{"compound": "GaB2N2Sb", "space_group": "P3m1", "method": "LDA", "density of states within about 0.2 eV of the Fermi level [states/eV per atom]": 0.157}